First-principles data

With LDA, we obtain for Be₂CaPt₂ (space group I4/mmm, #139) a G-modulus of 67 GPa and a Young's modulus of elasticity of 167 GPa.